DFT results

r2SCAN + transition-state theory with r2SCAN vibrations run on Ni2Si (Pnma, orthorhombic), 0.2 at% Ni above stoichiometry (remark: this method missed its lab check on diffusion in compounds; a lower path may exist) finished: activation energy for net-transport (not tracer) diffusion of Ni along the a axis at 300 °C = 2.54 eV, log10 D_Ni (cm²/s) at 100 °C, ∥ a, net transport, not tracer = -35.4, log10 D_Ni (cm²/s) at 300 °C, ∥ a, net transport, not tracer = -23.4, log10 D_Ni (cm²/s) at 400 °C, ∥ a, net transport, not tracer = -20.1, pre-exponential term D0 of Ni diffusion along [100] (net transport, not tracer) = 0.08 cm²/s, activation volume ΔV* of the net-transport diffusion coefficient of Ni along a (not the tracer coefficient) = 1.02 atomic volumes
PBEsol + transition-state theory with r2SCAN vibrations run on Ni2Al3 (P-3m1, trigonal), 0.2 at% Al above stoichiometry (remark: the same calculation in r2SCAN missed its lab check on diffusion in compounds; leaves out a mechanism that could be faster; a lower path may exist) finished: diffusion activation energy Q of Ni in the c direction at 300 °C (net atomic transport, not tracer) = 2.94 eV, lg D of Ni parallel to c at 100 °C, mass-transport diffusivity rather than tracer diffusivity, D in cm² s⁻¹ = -41.9, lg D of Ni parallel to c at 300 °C, mass-transport diffusivity rather than tracer diffusivity, D in cm² s⁻¹ = -28.2, lg D of Ni parallel to c at 400 °C, mass-transport diffusivity rather than tracer diffusivity, D in cm² s⁻¹ = -24.3
PBEsol + transition-state theory with r2SCAN vibrations run on Al3Ni (Pnma, orthorhombic), stoichiometric composition (remark: the same calculation in r2SCAN missed its lab check on diffusion in compounds; leaves out a mechanism that could be faster; a lower path may exist) finished: activation energy for net-transport (not tracer) diffusion of Ni along the a axis at 300 °C = 2.50 eV, log10 D_Ni (cm²/s) at 100 °C, ∥ a, net transport, not tracer = -34.3, log10 D_Ni (cm²/s) at 300 °C, ∥ a, net transport, not tracer = -22.5, log10 D_Ni (cm²/s) at 400 °C, ∥ a, net transport, not tracer = -19.2